Computed values

formula & symmetry & case & functional & remark & result \\
\hline
Ag2Au8Sb & P4/mmm & - & r2SCAN & - & states at the Fermi level 0.33 per eV per atom \\
In₂VBr₄ & Pbam, #55 & - & r2SCAN+U+rVV10 & - & electrons per atom (filled shells, In 5s) 1.9; band centre from the valence band top (filled shells, In 5s) -3.34 eV; electrons per atom (filled shells, In 5p) 0.9; electrons per atom (filled shells, V 3d) 3.7; band centre from the valence band top (filled shells, V 3d) -1.27 eV; electrons per atom (filled shells, Br 4p) 5.4 \\
Ru₃Sn₇ & Im3̄m, #229 & - & r2SCAN & - & interband ε2 (0.5 eV) 57; interband ε2 (0.75 eV) 38; interband ε2 (1 eV) 35; interband ε2 (1.25 eV) 20; interband ε2 (1.5 eV) 13; interband ε2 (2 eV) 11 \\
BaSI & C2/m, #12 & - & HSE06 & - & theoretical band gap 2.26 eV \\
Ba2Cd & I4/mmm & - & r2SCAN+rVV10 & - & formation energy -0.25 eV/atom \\
YHfRu2 & P4/mmm & 99Ru Mössbauer spectrum & r2SCAN & - & isomer shift against Ru metal (Ru) -0.14 mm/s; quadrupole coupling (Ru) 0.08 mm/s; field gradient Vzz (Ru) 1.04 ×10²¹ V/m²; field gradient's asymmetry (Ru) 0.00 \\
ordered Ba₀.₂₅Sr₀.₇₅Ag & Pm, #6 & - & r2SCAN & - & mean Bader basin volume (Ba) 32.4 Å³; mean Bader basin volume (Sr) 24.0 Å³; mean Bader basin volume (Ag) 39.4 Å³ \\
Tb₂Cu(SO₄)₂(OH)₄ & P2₁/c, #14 & - & HSE06 & 4f moments left out & sizes of the largest moments within atomic spheres (Cu) 0.75 μB \\
CaPtTeO₆ & P312, #149 & - & r2SCAN shifted to the HSE06 gap & - & onset of direct absorption at 1 per μm 4.32 eV; theoretical onset above band gap 0.23 eV; onset of direct absorption at 10 per μm 4.54 eV; direct absorption at 589 nm 0.00 per μm; efficiency of an ideal solar cell 0.5 μm thick by direct absorption 0.0 % \\
Ti₂Mo₄Al₃C₃ & C2/c, #15 & - & r2SCAN & - & formation energy -0.44 eV/atom \\
TlAsO₂ & Cc, #9 & - & r2SCAN+rVV10 shifted to the HSE06 gap & - & onset of direct absorption at 1 per μm 3.54 eV; theoretical onset above band gap 0.37 eV; onset of direct absorption at 10 per μm 3.91 eV; direct absorption at 589 nm 0.00 per μm; efficiency of an ideal solar cell 0.5 μm thick by direct absorption 1.0 % \\
strontium tantalum oxynitride & Cc, #9 & - & r2SCAN & - & nearest neighbours (Ta–N) 1.90 Å; nearest neighbours (Ta–O) 1.99 Å; nearest neighbours (Sr–O) 2.57 Å \\
Sr₈GaAl₂ & C2/m, #12 & - & r2SCAN & - & resistivity times mean free path along worst axis 180 ×10⁻¹⁶ Ω m²; spin polarisation of current 94 % \\
K5Tl(CO3)Se3 & P-1 & - & r2SCAN & - & hole mass (at 23° from [1−10]) 1.9 m_e; hole mass (at 18° from [110]) 6.1 m_e; hole mass (at 17° from the normal to the ab plane) 15 m_e \\
Mg₂PtSn₂ & C2/m, #12 & - & r2SCAN & - & absorption of a small sphere in water (400 to 700 nm) 14 μm²/μm³; absorption of a small sphere in water (700 to 1350 nm) 6.7 μm²/μm³ \\
Ca₂Ag₃Zn₅ & P4̄m2, #115 & - & r2SCAN & - & volume 19.7 Å³/atom \\
FeSeS & P2/m, #10 & - & r2SCAN & - & elastic constant (C11) 263 GPa; elastic constant (C12) 88.8 GPa; elastic constant (C13) 40.6 GPa; elastic constant (C22) 274 GPa; elastic constant (C23) 41.4 GPa; elastic constant (C33) 349 GPa \\
CsAu(SO₄)₂ & P2₁/c, #14 & - & r2SCAN shifted to the HSE06 gap & - & refractive index at long wavelengths 1.78; electronic permittivity 3.17; refractive index at 589 nm 1.84; birefringence at long wavelengths 0.179; birefringence at 589 nm 0.223; Abbe number 15 \\
LaCeBr4 & P2/m & - & r2SCAN+rVV10 & - & volume 33.0 Å³/atom \\
zinc chromite & P1, #1 & - & r2SCAN+U & - & theoretical least direct gap 1.43 eV \\
Cs₂KCrH₆ & Fm3̄m, #225 & - & HSE06 & - & theoretical band gap 4.82 eV \\
ZrIr₂Zn & P4/mmm, #123 & 193Ir Mössbauer effect & r2SCAN & - & isomer shift against Ir metal (Ir) 0.24 mm/s \\
Mg₂AgAu₄In & R3̄m, #166 & - & r2SCAN & - & permittivity at 633 nm (ε1) -25; permittivity at 633 nm (ε2) 22 \\
TaIrSe₄ & Cm, #8 & - & HSE06 & - & theoretical band gap 0.87 eV \\
FrNi(CO₃)₂ & R3̄, #148 & - & r2SCAN+U & - & formation energy -1.50 eV/atom \\
Na₂Mn₂(C₂O₄)₃·2H₂O & P2₁/c, #14 & - & r2SCAN+U+rVV10 & - & mean Bader basin volume (Na) 8.4 Å³; mean Bader basin volume (Mn) 10.4 Å³; mean Bader basin volume (H) 1.7 Å³; mean Bader basin volume (C) 5.2 Å³; mean Bader basin volume (O) 16.8 Å³ \\
UWC₂ & Pnma, #62 & - & r2SCAN & - & electrons per atom (filled shells, U 6d) 2.7; electrons per atom (filled shells, U 5f) 2.8; band centre from the Fermi level (filled shells, U 5f) -1.24 eV; electrons per atom (filled shells, W 5d) 4.5; band centre from the Fermi level (filled shells, W 5d) -3.76 eV; electrons per atom (filled shells, C 2p) 3.0 \\
CaSc₂GaO & P4/mmm, #123 & - & r2SCAN & - & absorption of a small sphere in water (400 to 700 nm) 18 μm²/μm³; absorption of a small sphere in water (700 to 1350 nm) 3.7 μm²/μm³ \\
ZrIrGa & Pnma, #62 & - & r2SCAN & - & field gradient Vzz (Zr) 3.78 ×10²¹ V/m²; field gradient's asymmetry (Zr) 0.39; quadrupole coupling size (Zr) 16.1 MHz; highest NQR line (Zr) 4.69 MHz; field gradient Vzz (Ga) 5.37 ×10²¹ V/m²; field gradient's asymmetry (Ga) 0.76 \\
Ba₆Cd₂In & Fmmm, #69 & - & r2SCAN & - & plasma frequency 2.72 eV; rms Fermi velocity 4.09 ×10⁵ m/s; resistivity times mean free path 28.5 ×10⁻¹⁶ Ω m²; lowest plasma frequency 2.35 eV; highest plasma frequency 2.93 eV; resistivity times mean free path along best axis 24.2 ×10⁻¹⁶ Ω m² \\
GaAsO₃ & Cm, #8 & - & r2SCAN & - & electron density of states mass 0.38 m_e; effective density of conduction states at 300 K 5.8e+18 per cm³; distance to the next conduction band 2.03 eV; hole mass 1.9 m_e; hole density of states mass 2.0 m_e; effective density of valence states at 300 K 7e+19 per cm³ \\
Pd₆In₅Ga & Cmmm, #65 & - & r2SCAN & - & shear modulus 33.1 GPa; Young's modulus 91.6 GPa; Poisson ratio 0.38; density 10.4 g/cm³; hydrostatic bulk modulus 130 GPa; universal anisotropy index 1.2 \\